| crystal | symmetry | case | theory | defect formation enthalpy ΔH_f [eV] |
|---|---|---|---|---|
| cubic Hf3ScN4 | Pm-3m | neutral N vacancy defect (VN) (next to 6 Hf), 32-atom cell, from the pure elements | PET-OMat-S (machine-learned potential) | 3.74 |